Computed values

Crystal, Case, Method, Closest approach of the molecule's Zn to any inhibitor C atom [Å], Elevation of the precursor's Zn above the highest non-hydrogen atom of the undisturbed layer [Å], Total Bader charge of the adsorbed molecule [e]
clean (110) surface of molybdenum, "diethylzinc adsorbed on a full inhibitor layer of aniline (bound by aniline → C6H6N* + ½ H2; 2.6 per nm²), cell footprint 1.54 nm²", r2SCAN+rVV10, 3.06, 2.8, -0.02